Calculated properties

Formula & Space group & System & Method & Remark & Result \\
\hline
famatinite (Cu3S4Sb) & - & biaxially strained by +2.4% in the (100) plane, cell otherwise fixed & PET-MAD-S 1.6 (machine-learned potential) & - & energy relative to the unstrained structure 10.79 meV per atom; mean in-plane stress (negative in compression) 3.550 GPa \\
trigonal scandium oxysulfide (Sc2O2S) & P-3m1, no. 164 & -1.5% [0001] uniaxial strain & LAK & - & energy relative to the unstrained structure 1.550 meV per atom; uniaxial normal stress (compression negative) -3.164 GPa \\
rhombohedral As4Ga4InP & R3m, no. 160 & biaxially strained by +1.5% in the (0001) plane, cell otherwise fixed & PET-OMAD-S+D3(BJ) (machine-learned potential) & - & energy relative to the unstrained structure 4.903 meV per atom; mean in-plane stress (negative in compression) 2.268 GPa \\
tetragonal Ir2PtTi3 & P4/mmm, no. 123 & +1.2% (001) biaxial strain & mBEEF & doubtful & energy relative to the unstrained structure 4.651 meV per atom \\